First-principles data

hexagonal NaScTe₂ (No. 194) by DFT-r2SCAN => mean electron mass 0.63 electron masses
tetragonal CHN, at 1 gigapascals by MS-PBEl => mean electron mass 1.03 electron masses